Computed values

## MoO2Cl adsorbed on O-precovered Mo(110) with 8.0 O atoms per nm², 1.12 nm² cell
RPBE//rev-vdW-DF2 results
remark: the same calculation in rev-vdW-DF2 missed its lab check on clean surfaces; the layer rearranges into a higher form than its reference, and a lower one may exist; an adsorbed state may be short-lived
shift in adsorption energy vs. the clean surface (positive if weaker): 1.22 eV